* W₂AlTlO₈ (P-3m1): LDA (remark: doubtful: it includes the strain energy of another functional's geometry) enthalpy of formation -2.44 eV/atom
* C₅H₅ClIP (P2₁/m): PET-OMAD-S+D3(BJ) (machine-learned potential) enthalpy of formation 0.03 eV/atom